DFT results

With SevenNet-l3i5 (machine-learned potential), we obtain for W2GeSi3 (space group Immm, no. 71) a G_VRH of 95.48 GPa, a Young's modulus (Voigt–Reuss–Hill average) of 250.3 GPa, a Poisson's ratio ν_H in the Hill approximation of 0.311, a longitudinal wave speed c_L in a polycrystal of 5.816 km s⁻¹, a polycrystalline shear wave velocity of 3.049 km s⁻¹ and a Debye temperature from elastic constants of 419.9 K.
With MACE-MPA-0 (machine-learned potential), we obtain for Ta3Ni4 (space group I4/mmm, no. 139) a G_VRH of 72.61 GPa, a Young's modulus (Voigt–Reuss–Hill average) of 190.8 GPa, a c11 of 215.2 GPa, a c12 of 148.5 GPa, a c13 of 128.7 GPa and a c33 of 304.5 GPa.
With PET-OMat-S (machine-learned potential), we obtain for MnFe2Ni3 (space group P4/mmm, no. 123) a G_VRH of 76.52 GPa, a Young's modulus (Voigt–Reuss–Hill average) of 196.9 GPa, a c11 of 269.5 GPa, a c12 of 22.30 GPa, a c13 of 149.8 GPa and a c33 of 277.6 GPa.
With DFT-PBEsol, we obtain for Tl2HgSiTe4 (space group I-42m, no. 121) a G_VRH of 11.31 GPa, a Young's modulus (Voigt–Reuss–Hill average) of 29.76 GPa, a c11 of 36.59 GPa, a c12 of 21.68 GPa and a c13 of 18.02 GPa.
With PET-OMat-S (machine-learned potential), we obtain for NbVMoSi (space group Ama2, no. 40) a G_VRH of 97.49 GPa, a Young's modulus (Voigt–Reuss–Hill average) of 250.0 GPa, a max. Γ phonon freq. (computed cell) of 310.5 1/cm, a formation energy referenced to the P42/mmc phases of V2MoSi and Nb2MoSi of 18.74 meV atom⁻¹, a Poisson's ratio ν_H in the Hill approximation of 0.282 and a longitudinal wave speed c_L in a polycrystal of 6.553 km s⁻¹.
Calculations on MgMnCu2S4 (space group I-42m) with PET-OMat-S (machine-learned potential) yield a G_VRH of 13.98 GPa, a Young's modulus (Voigt–Reuss–Hill average) of 39.22 GPa, a c11 of 77.03 GPa, a c12 of 65.73 GPa, a c13 of 60.56 GPa and a c33 of 77.03 GPa.
Calculations on TiTaNbIr (space group F-43m) with SevenNet-0 (machine-learned potential) yield a G_VRH of 23.90 GPa, a Young's modulus (Voigt–Reuss–Hill average) of 69.38 GPa, a c11 of 257.7 GPa, a c12 of 227.7 GPa, a c44 of 32.63 GPa and a Poisson's ratio ν_H in the Hill approximation of 0.451.
With DFT-PBEsol, we obtain for SrZn2F6 (space group C2/m) a G_VRH of 22.58 GPa, a Young's modulus (Voigt–Reuss–Hill average) of 60.40 GPa, a Poisson's ratio ν_H in the Hill approximation of 0.338, a longitudinal wave speed c_L in a polycrystal of 4.686 km s⁻¹ and a polycrystalline shear wave velocity of 2.320 km s⁻¹.